DFT results

Within GGA-PBE, Ga8N5P3 (space group P3m1) (-1.5% biaxial strain in the (0001) plane) is found to have a calculated band gap of 0.00 eV.
Within HSE, Na2FeO4 (space group #63) (-0.8% isotropic strain within the (001) plane) is found to have a net magnetic moment of 0.29 μB per atom.
Within PET-OMat-S (machine-learned potential), KLaPt2Sb2 (space group #25) (-1% isotropic strain within the (001) plane) is found to have an energy relative to the unstrained cell of 0.811 meV/atom and a mean in-plane stress, positive in tension of -0.488 GPa.
Within HSE06@PBE, In5AlP4As2 (space group Cm) is found to have a calculated smallest direct gap of 1.353 eV.
Within GGA-PBE, Eu2AgCuP2 (space group #187) is found to have a net magnetic moment of 2.34 μB per atom.
Within GGA-PBEsol, a 2D sheet of V2MoO8 (uniaxially strained by +1% along a shortest lattice vector) is found to have a calculated smallest direct gap of 1.531 eV.
Within GGA-PBE, BaMgAgN (space group #216) is found to have a formation energy of 0.42 eV per atom.
Within PET-OMat-S (machine-learned potential), Th3Ge2 (space group #127) (-0.75% isotropic strain within the (001) plane) is found to have an energy relative to the unstrained cell of 1.418 meV/atom and a mean in-plane stress, positive in tension of -1.162 GPa.